DFT results

r2SCAN+rVV10 run on bilayer Ta2PdS6 (remark: this method failed a lab check: work of separation) finished: work of separation = 0.339 J/m²
DFT (r2SCAN) run on titanium digermanide/3C-SiC(110) Schottky junction finished: interface energy = 2.11 J/m²
r2SCAN+rVV10 run on P63/mcm Nb5N6(10-10) on Pna21 MgSiN2(010) (remark: this method failed a lab check: work of separation) finished: work of separation = 3.09 J/m²
r2SCAN+rVV10 run on tantalum(111) [Im-3m]/molybdenum ditelluride (0001) [P63/mmc] interface finished: shortest distance across = 2.74 Å, interface dipole = -0.28 eV